First-principles data

formula	space group	case	method	remark	result	measured
Ge2As2Te5	P-3m1	-	rev-vdW-DF2	-	formation energy per atom -0.04 eV atom⁻¹	-
V6NiBe	Pm-3	-	r2SCAN	the magnetic order is undecided	largest atomic magnetic moment 0.18 μB; magnetisation μ0M 0.18 T; magnitude of the spin polarisation P at the Fermi energy 41 %; FM stabilisation energy against the most favourable competing order 2 meV per magnetic atom	-
Sc5Si3N	P63/mcm	-	r2SCAN	only rough, in a semimetal	second-highest principal plasma energy divided by the highest 1	-
ZrAuTl	F-43m	temperature: 300	HSE06	-	phonon thermal conductivity in the direction of highest conductivity at room temperature from HSE06 Boltzmann transport calculations 9.48 W/(m·K); HSE06-BTE average κ_lat at room temperature with no isotope scattering 9.51 W/(m·K); relative weight of the four-phonon channel in the scattering of phonons that carry heat, from HSE06-based Boltzmann transport at room temperature 6.0 %; phonon mean free path at 50% cumulative lattice thermal conductivity at room temperature (BTE, HSE06) 129.7 nm; lattice thermal conductivity along the a axis at room temperature from the Boltzmann transport equation with HSE06 9.48 W/(m·K); κL along b at room temperature (BTE, HSE06) 9.48 W/(m·K)	-
Ag2Hg2AsI3	Pmc21	treated as non-magnetic	r2SCAN	-	V/N 34.6 Å³ per atom	-
MgCdZnAs2	I41/acd	-	r2SCAN+rVV10	-	elastic shear modulus 25 GPa; Young's modulus E 67 GPa	-
Li2Hf3N4	R-3m	-	r2SCAN	-	lowest of the three principal plasma energies 0.31 eV; second-highest principal plasma energy divided by the highest 1; solar absorption efficiency of a flat surface 38 %; luminous transmittance in daylight (10 nm film) 61 %; quasi-static Q_LSPR (−ε1/ε2) at 633 nm 2.00; R at 633 nm 74 %	-
HgBe4I10	P1	temperature: 300	Boltzmann equation in PET-MAD, on a structure that the potential relaxed and DFT didn't	-	relative weight of the Wigner coherence term in κ_lat at room temperature (BTE with an ML interatomic potential) 27.00 %; four-phonon scattering fraction for heat-carrying phonons at room temperature (BTE, MLIP) 21.0 %; phonon mean free path at which the normalized cumulative κL reaches 0.5 (BTE with an MLFF, T = 300 K) 14.4 nm; κL along a at room temperature (MLIP, BTE) 0.17 W/(m·K); lattice contribution to the thermal conductivity along b at room temperature (Boltzmann transport, ML interatomic potential) 0.22 W/(m·K); lattice contribution to the c-axis thermal conductivity at room temperature from Boltzmann transport theory with a machine learning potential (MLP) 0.23 W/(m·K)	-
MnRhO4	P-421m	-	r2SCAN+U	-	magnetic moment per atom 0.00 μB per atom	-
SnTe	Pnma	-	r2SCAN	-	elastic shear modulus 13 GPa; Young's modulus E 31 GPa	SnTe (Fm-3m): shear modulus = 19.7 GPa (ultrasonic pulse echo), Young's modulus = 51.2 GPa (ultrasonic pulse echo)
YMg7Zr2	P-6m2	-	r2SCAN	-	elastic shear modulus 22 GPa; Young's modulus E 57 GPa	-
CsV4S8	C2	-	r2SCAN	-	ρ 2.94 g/cc; energy above the convex hull of competing phases -2 meV/atom; crystal binding energy relative to isolated atoms 4.49 eV atom⁻¹	-
Li3Ag5Si4P8	P2	-	r2SCAN	-	computed band gap 0.70 eV	-
VO2F	Cc	-	r2SCAN	-	incompressibility 30 GPa	-
spinel ZnIn2O4	Fd-3m	-	DD-r2SCANH with spin-orbit coupling	-	computed band gap 3.92 eV	-
K3Bi3Ti4V2O18	P2	-	r2SCAN	-	formation energy per atom -2.55 eV atom⁻¹	-
LuBi3O6	Ia-3	-	r2SCAN	-	elastic shear modulus 11 GPa; Young's modulus E 31 GPa	-
LaZn10Al	I41/amd	-	r2SCAN with the coupling to phonons	-	electronic heat capacity coefficient γel (r2SCAN functional) 12.70 mJ/(mol K²)	-
Ba5Bi6	Fdd2	-	r2SCAN+rVV10	-	ρ 6.88 g/cc; energy above the convex hull of competing phases 77 meV/atom; crystal binding energy relative to isolated atoms 3.36 eV atom⁻¹	-
Pd5AgHg2	P4/mmm	-	r2SCAN	-	ρ 13.10 g/cc; energy above the convex hull of competing phases 10 meV/atom; crystal binding energy relative to isolated atoms 3.21 eV atom⁻¹; DOS at EF 0.28 per eV per atom	-
AgHg2GaS4	I-42m	-	r2SCAN	-	elastic shear modulus 17 GPa; Young's modulus E 46 GPa	-
K2Se5	Cmcm	-	r2SCAN+rVV10	-	incompressibility 25 GPa	-
cubic perovskite SrNbO3	Pm-3m	-	r2SCAN	-	transparency bandwidth above the lowest plasmon energy 0.51 eV; hyperbolic bandwidth 0.00 eV; chroma √(a*² + b*²) 86; color coordinate L* 67; a* (redness/greenness) 47; b* value 72	-
Ca4MgAl10C10	R3m	-	HSE06, without spin-orbit coupling	-	computed photodiode band gap 0.97 eV	-